DFT results

MgMn5O8 (No. 119)
functional: r²SCAN+U
remark: the magnetic order is undecided
maximum on-site magnetic moment: 4.01 μ_B
μ0M: 0.37 T
min(E_non-FM) − EFM: -43 meV per magnetic atom

MgO4Sr3 (No. 38)
functional: r2SCAN
computed Eg: 3.0 eV